Computed values

Crystal & Symmetry & Case & Method & Remark & Result \\
\hline
Al2SiO5 (amorphous) & - & one Kr atom, lowest-energy site in one cell, centered 2.91 Å from the nearest atom of the pristine glass, shortest contact Kr–O 3.01 Å & PBE0-D3(BJ) on r2SCAN+rVV10 geometries & not checked against measurements; a learned potential made the glass & E(host + dissolved gas) − E(host) − E(free gas) -0.20 eV \\
an extra Ag atom in amorphous SiBCN with 8% H & - & charge -1, Fermi level at mid-gap, mean over cells' lowest sites & r2SCAN+rVV10 on r2SCAN geometries & not checked against measurements; the glass is a bond-switching model; the guest binds to a flaw of the glass in some cells & E_sol vs. bulk Ag 0.65 eV; dissolution energy with respect to a free Ag atom -2.52 eV \\
Ti2AlN & P63/mmc & V_Al–C complex, C coordination: 3 Ti + 2 Al, vacancy E_f included, C ref.: CH4 with H2 evolved, Al ref.: pure element & RPBE on rescaled r2SCAN geometries & not checked against measurements; a site further from the vacancy may bind it more & solution energy E_sol excluding zero-point energy 5.05 eV; dissolution energy with r2SCAN zero-point correction 4.48 eV \\
Ti2CN & I41/amd & germanium on the carbon site, atomically ordered alloy & optB86b-vdW on r2SCAN geometries & not checked against measurements & heat of solution of germanium (references: bulk Ge, diamond-phase carbon) 4.59 eV \\
TiSi2 & Cmcm & interstitial tantalum & optB86b-vdW on r2SCAN geometries & not checked against measurements; it pushes an atom of Ti off its site & E_sol(Ta) vs. bulk Ta 4.51 eV \\
an extra Mn atom in hydrogenated amorphous silicon nitride (SiN:H) with 20% H & - & charge +2, Fermi level at mid-gap, mean over cells' lowest sites & r2SCAN+rVV10 on r2SCAN geometries & not checked against measurements; the glass is a bond-switching model; the guest binds to a flaw of the glass in some cells & E_sol vs. bulk Mn 1.54 eV; dissolution energy with respect to a free Mn atom -1.91 eV \\
Mo2C & Pbcn & interstitial iridium & PBEsol on r2SCAN geometries & not checked against measurements; a lower, disordered structure isn't counted & E_sol(Ir) vs. bulk Ir 5.70 eV \\
PtAl2 & Fm-3m & Be on Al's site, rich limits set by the pure elements or spontaneous vacancies, ignoring other compounds & PBEsol on r2SCAN geometries & not checked against measurements & heat of solution of bulk beryllium at the Pt-rich limit -0.07 eV; heat of solution of bulk beryllium at the Al-rich limit 1.22 eV \\